Formula; Symmetry; Functional; Remark; Energy of mixing from ZrTi3O8 and ZrTi3S8 in the Cm structure [meV/atom]
ZrTi3S4O4; Cm; SevenNet-0+D3(BJ) (machine-learned potential); doubtful: the cell and its end members may not have kept one structure; 89.06